Computed values

Within r2SCAN, Ac3Ir [R-3m, rhombohedral] is found to have a volume per atom of 40.8 A^3/atom.

Within HSE06, CsV2SbO8 [P21/c] is found to have a calculated minimum direct energy gap of 4.58 eV.

Within PBEsol, from the optical spectrum, SrHg2Tl [Fm-3m] (wavelength: 532, thickness: 10) is found to have a conduction-electron plasma energy of 6.43 eV.

KTlCl2 [P4/mmm, tetragonal] was studied in optB86b-vdW, where its volume per atom equals 31.6 A^3/atom.

Within r2SCAN+D4, averaged at 300 K, GaSe [P-3m1, trigonal] is found to have a mean hole effective mass m_h* of 0.38 m_0. As measured, GaSe (phase not stated) has a hole mass of 0.5 m_e (density-of-states, approximate value, p-type, Hall constant).

cubic CdS [F-43m, cubic] was studied in a calculation of effective masses (r2SCAN on HSE06's structure, without spin-orbit coupling), where its m_h* along the lightest direction equals 0.88 m_0, its effective hole mass m_h* along the direction of largest mass equals 0.88 m_0, its vertical energy spacing from the valence band edge to the next band below equals 0.00 eV, its minimum same-k energy spacing from the lowest conduction band to the next near the conduction band minimum in r²SCAN equals 5.00 eV and its minimum splitting between the top two valence bands near the VBM equals 0.00 eV. Measurements on CdS (wurtzite, P63mc) find a hole mass of 0.8 m_e.

Within r2SCAN, MoTc2Si [Fm-3m, cubic] is found to have a calculated density of 9.55 g cm⁻³, an energy relative to competing phases of 15 meV atom⁻¹, a cohesive energy per atom of 6.01 eV per atom and a D(E_F) of 0.45 per eV per atom.

Within r2SCAN, LiNiZn2 [Fm-3m] is found to have a total magnetic moment per atom of 0.00 μ_B/atom.

Within r2SCAN, MgBe2P2 [P-3m1] is found to have an optical dielectric constant of 8.63, a frequency of the softest optical mode at the Brillouin-zone center of 171 1/cm and a highest zone-centre vibrational frequency including the LO shift of 571 1/cm.

TaMoB4 [P6/mmm, hexagonal] was studied in r2SCAN, from the Fermi surface, where its average plasma frequency equals 7.05 eV.

Mg3NiPt2Sn3 [I-4m2, tetragonal] was studied in LDA, where its total magnetic moment per atom equals 0.00 μ_B/atom.

Zn2W3O8 [P63mc, hexagonal] was studied in r2SCAN, where its calculated density equals 9.34 g cm⁻³ and its cohesive energy per atom equals 5.80 eV per atom.